First-principles data

At the r²SCAN+rVV10 level, diamond(111), with one H on each top C atom, after adsorbing 1.1 HCl per nm² (surface area of 0.88 nm² per cell) (remark: a rebuilt layer, which a real surface needn't reach; from a provisional projection) shows a mean ICOHP per Cl–C bond, added Cl with 1 C neighbours of -6.42 eV and a mean ICOBI per Cl–C bond, added Cl with 1 C neighbors of 0.85.